Calculated properties

ScVAu$_{4}$ in P4/mmm, no. 123, $\mathrm{Ni_{Au}}$ (next to 5 Au, 4 Sc and 1 V), 1 in every 16 substituted
functional: DFT (r2SCAN)
substitutional energy: 0.69 eV

BaCuBiTe3 in P-1, Ti substituting for Bi, 1 in 6
functional: MACE-MPA-0 (machine-learned potential)
substitutional energy: -0.98 eV